First-principles data

With r²SCAN on r²SCAN+rVV10 geometries, we obtain for a surface Mo atom (bonded to 2 O and 10 Mo, and to O of the adsorbate; 1.1 Å below the adsorbate-free surface's top heavy atom) beside intact adsorbed CF3COOH on Mo(110)-(2×1) with 0.5 ML of O in threefold hollow sites (adsorbed at an areal density of 0.89/nm²) (remark: at best metastable, as a reacted form is lower) a Bader effective charge of molybdenum in the ground state of 0.71 e and a Bader charge on Mo in the core-hole state, including the charge of the hole of 0.25 e.